Computed values

1. Zr4Pt3NiGe4 (R3m): PBEsol electron band mass 1.25 mₑ
2. Na2LiTlI4 (Cmmm), +1% biaxial strain in (010), no Poisson relaxation: RS-DDH calculated direct band gap 4.822 eV